{"formula": "ZnB2CrO6", "sg": "R-3", "case": "neutral Cr vacancy, 40-atom cell", "xc": "r²SCAN", "density of states within about 0.4 eV of the Fermi level [states/eV per atom]": 0.264, "spin polarisation near the Fermi level [%]": 96.63, "net spin moment of the cell [μB]": 2, "largest spin moment on one atom [μB]": 1.714}
{"formula": "MnN", "sg": "I4/mmm", "case": "Ga-on-Mn substitution (Ga_Mn), substitution level 1/16", "xc": "r²SCAN", "density of states within about 0.4 eV of the Fermi level [states/eV per atom]": 0.283, "spin polarisation near the Fermi level [%]": 3.01, "net spin moment of the cell [μB]": 3.516, "largest spin moment on one atom [μB]": 3.582}
{"formula": "Ni₃Cu", "sg": "C2/m", "xc": "r²SCAN", "density of states within about 0.4 eV of the Fermi level [states/eV per atom]": 0.972, "spin polarisation near the Fermi level [%]": -68.15, "largest spin moment on one atom [μB]": 0.667}
{"formula": "Zr₂Ti₂Cr₃N₇", "sg": "R3m", "xc": "GGA-PBEsol", "density of states within about 0.4 eV of the Fermi level [states/eV per atom]": 0.428, "spin polarisation near the Fermi level [%]": 11.78, "largest spin moment on one atom [μB]": 2.150}
{"formula": "La3ZnN", "sg": "R-3c", "xc": "HSE", "density of states within about 0.4 eV of the Fermi level [states/eV per atom]": 0.415}
{"formula": "NbTi2Si2C5", "sg": "P3m1", "case": "Sb substituting for Si (site 1 of 2), 1 in 8", "xc": "r²SCAN+SOC", "density of states within about 0.4 eV of the Fermi level [states/eV per atom]": 0.329}
{"formula": "ZnGa₅O₈", "sg": "I-4m2", "xc": "GGA-PBEsol", "density of states within about 0.4 eV of the Fermi level [states/eV per atom]": 0.080}
{"formula": "Si₄C₃Ge", "sg": "Pm", "case": "neutral antisite Si on the Ge sublattice (Si_Ge), periodic cell with 32 atoms", "xc": "r²SCAN", "density of states within about 0.4 eV of the Fermi level [states/eV per atom]": 0.087}
{"formula": "WCo₅", "sg": "Pm", "xc": "GGA-PBEsol", "remark": "doubtful: it relaxed to a cell whose proportions differ from the given one's by over 8%", "density of states within about 0.4 eV of the Fermi level [states/eV per atom]": 1.158, "spin polarisation near the Fermi level [%]": -18.32, "largest spin moment on one atom [μB]": 1.467}
{"formula": "Pd4Ag2Cu3", "sg": "C2/m", "case": "neutral H interstitial, 36-atom cell", "xc": "r²SCAN+SOC", "density of states within about 0.4 eV of the Fermi level [states/eV per atom]": 0.429}
{"formula": "Ti3Zn3N", "sg": "Fd-3m", "case": "V substituting for Ti, 1 in 12", "xc": "r²SCAN+SOC", "density of states within about 0.4 eV of the Fermi level [states/eV per atom]": 0.647}
{"formula": "Zr5TaGe4", "sg": "P4/m", "case": "neutral Ge interstitial, 30-atom cell", "xc": "LAK", "density of states within about 0.4 eV of the Fermi level [states/eV per atom]": 0.464}